Computed values

We ran r2SCAN+U shifted to the HSE06 gap on F₅MnNa₂ (#14) and found that its direct absorption edge (α = 1 μm⁻¹) is 5.77 eV, its calculated blueshift of the absorption onset from the bandgap is 1.70 eV, its direct absorption edge (α = 10 μm⁻¹) is 6.86 eV, its α at 589 nm (direct transitions only) is 0.00 per μm and its ideal solar cell efficiency η (thickness L = 0.5 μm, direct absorption) is 0.0 %.

When P₆Sc₅Zr (#12) is calculated with DFT (r2SCAN), the average interband ε₂ between 800 and 2500 nm is 6.8.

We ran DFT (r2SCAN) on Sr5Ca2 (C2/m) and found that its average Bader volume of Sr is 43.8 Å³ and its average Bader volume of Ca is 74.7 Å³.

We ran r2SCAN+U on Li4MnFe3O8 (C2/m) and found that its conduction-band density-of-states effective mass is 4.3 m₀, its effective density of states in the conduction band at 300 K is 2.2e+20 cm⁻³, its gap to the next-higher conduction band in the same spin channel is 0.06 eV, its effective mass of a hole (m*_h) is 4.3 m₀, its density of states effective mass of holes is 7.6 m₀ and its effective density of states at the valence band edge at 300 K is 5.3e+20 cm⁻³.

As measured, Se2TlY (monoclinic) has a density of 6.34 g/cm³ (X-ray). We ran r2SCAN+rVV10 on Se₂TlY (#194) and found that its E_hull is 0.0 meV atom⁻¹, its cohesion energy is 4.63 eV/atom, its ρ is 6.56 g/cm3 and its E_form (SOC) is -1.567 eV/atom.

We ran r2SCAN+rVV10 on In3Se2 (R-3m) and found that its shear modulus of elasticity is 21.0 GPa, its Young's modulus (Y) is 53.8 GPa, its ν is 0.28, its ρ is 6.33 g/cm3, its K is 41.3 GPa and its universal elastic anisotropy index is 1.4.

We ran DFT (r2SCAN) on Cu₁₅GeZn₄ (#123) and found that its reflectivity for light of wavelength 450 nm is 50 %, its reflectivity for light of wavelength 550 nm is 71 %, its reflectivity for light of wavelength 633 nm is 82 % and its reflectivity for light of wavelength 650 nm is 84 %.

We ran r2SCAN+U on Am₂O₄Ti (#139) and found that its Bader partial charge averaged over Am sites is 1.64 e, its Bader partial charge averaged over Ti sites is 2.21 e and its Bader partial charge averaged over O sites is -1.37 e.